Simulation summary

Within HSE06, orthorhombic HgZnS2 (Pna21, No. 33) is found to have a computed Eg^dir of 1.708 eV. Within HSE06, KAuTe2 (P4/mbm) is found to have a computed Eg^dir of 1.652 eV. Within optB86b-vdW, the hexagonal CsSnBi(11-20) surface (P63mc, No. 186) (t_film = 9.2 Å) is found to have a computed Eg^dir of 0.512 eV. Within HSE06, the monoclinic Pb3SnSSe3(010) surface (Cm, No. 8) (t_film = 4.2 Å) is found to have a computed Eg^dir of 2.152 eV. the ullmannite-type IrBiSe(001) surface (t_film = 12.6 Å) was studied in HSE06, where its computed Eg^dir equals 0.849 eV. Sr4PbSe5 (I4/m) was studied in r²SCAN, where its computed Eg^dir equals 2.527 eV. Within HSE06, the tetragonal GeSc2Te4(100) surface (I-4m2, No. 119) (t_film = 5.8 Å) is found to have a computed Eg^dir of 1.856 eV. Within HSE06, the rhombohedral KCd2Zn2As3(11-20) surface (R-3m, No. 166) (t_film = 10.5 Å) is found to have a computed Eg^dir of 0.860 eV. orthorhombic Cu2O3 (Fdd2, No. 43) was studied in LDA+U (remark: doubtful: the gap is so narrow that the bands may be crossed or inverted), where its computed Eg^dir equals 0.155 eV. Within HSE06, a (110) film of MgGeO3 (about 8 Å thick, with Se for the outermost O) (remark: doubtful) is found to have a computed Eg^dir of 0.711 eV. Ge2STe (P21/m) was studied in HSE06, where its computed Eg^dir equals 1.150 eV. Within rMS-RPBEl, Ga4Se3Te3 (Cm) is found to have a computed Eg^dir of 1.064 eV. Within HSE12, the trigonal Ca2PbBr6(10-10) surface (P-31m, No. 162) (t_film = 12.6 Å) is found to have a computed Eg^dir of 4.946 eV. the monoclinic In5P3Sb2(100) surface (C2, No. 5) (t_film = 19.4 Å) was studied in PBEsol, where its computed Eg^dir equals 0.705 eV. A sheet of Hf2Sn3S9Se (Cm) (1 layer) was studied in HSE06+D3(BJ), where its computed Eg^dir equals 2.224 eV. Within HSE12s, the tetragonal Sr2TiO3F2(100) surface (P4/nmm, No. 129) (t_film = 9.4 Å) is found to have a computed Eg^dir of 5.146 eV. Within HSE06, the monoclinic CaZnAs(010) surface (C2/m, No. 12) (t_film = 12.6 Å) is found to have a computed Eg^dir of 1.140 eV. Within HSE06, the (110) surface of Tl4ZrTe4 (C2/m) (16.2 Å film) is found to have a computed Eg^dir of 1.266 eV. orthorhombic BaCu2HfSe4 (I222, No. 23) was studied in HISS, where its computed Eg^dir equals 2.697 eV and its reciprocal of the direction-averaged inverse hole effective mass equals 0.520 mₑ. Within HSE06, the (100) surface of BaAuSn (Imm2) (4.9 Å film) is found to have a computed Eg^dir of 0.466 eV. The (11-20) surface of CaSb (R3m) (4.8 Å film) was studied in HISS, where its computed Eg^dir equals 1.114 eV. Within HSE06, KTlSe2 (I4/mcm) is found to have a computed Eg^dir of 2.016 eV. The (11-20) surface of YInSe2 (R3m) (4.0 Å film) was studied in HSE06, where its computed Eg^dir equals 2.800 eV. the trigonal CsNa2Bi(10-11) surface (P-3m1, No. 164) (t_film = 8.9 Å) was studied in HSE06, where its computed Eg^dir equals 0.488 eV.